Calculated properties

monoclinic Rb3U2NpS6 (C2/m, No. 12), 237Np nuclear gamma resonance (NGR) spectrum by r2SCAN+rVV10 => Np isomer shift δ (vs. NpAl2) 23 mm/s
Ba2PdAu (P4/mmm) by r²SCAN => 5p-projected electron count per Ba site in the occupied bands 6.0, occupied Ba 5p band centre relative to E_F -14.19 eV, 4d-projected electron count per Pd site in the occupied bands 9.7, occupied Pd 4d band centre relative to E_F -2.48 eV, 5d-projected electron count per Au site in the occupied bands 9.8, occupied Au 5d band centre relative to E_F -4.74 eV
triclinic C16H28N2O5 (P1, No. 1) by r2SCAN+rVV10 => nearest-neighbour bond length d(H–O) 0.97 Å, nearest-neighbour bond length d(C–H) 1.08 Å, nearest-neighbour bond length d(C–O) 1.23 Å, nearest-neighbour bond length d(C–N) 1.33 Å
K3Eu(BO3)2 (Pnnm) by r²SCAN => V/N 15.2 Å^3/atom
Cs2NaVCl6 (Fm-3m) by r2SCAN+U+rVV10 => electron effective mass for density of states calculations 5.4 m_0, CB effective density of states at 300 K 3.2e+20 cm⁻³, energy separation to the next conduction band of the same spin 1.24 eV, absolute energy difference between the majority- and minority-spin conduction band edges 1.18 eV, hole effective mass 6.6 m_0, density-of-states mass m_d* for holes 6.3 m_0
monoclinic Sc4BiSb2Te (P2/m, No. 10) by r2SCAN+rVV10 => ε_2 at 3 eV excluding the intraband (Drude) term 13, ε_2 at 5 eV excluding the intraband (Drude) term 7.3
orthorhombic La2Ni2ZnGa3 (Cmmm, No. 65) by r²SCAN => σ_abs/V for a small spherical nanoparticle in water at λ = 400–700 nm 20 μm²/μm³, σ_abs/V for a small spherical nanoparticle in water at λ = 700–1350 nm 6.5 μm²/μm³
hexagonal Mg2AuAl3 (P6_3/mmc, No. 194) by r²SCAN => orbital-resolved DOS at E_F for Au 5d (eV⁻¹ per Au atom) 0.059, orbital-resolved DOS at E_F for Al 3p (eV⁻¹ per Al atom) 0.20